DFT results

compound & space group & theory & electronic DOS in a window of about ±0.4 eV centered on the Fermi energy [states/eV per atom] \\
\hline
Ru1 Si1 Ti1 & Pnma & r2SCAN+SOC & 0.442 \\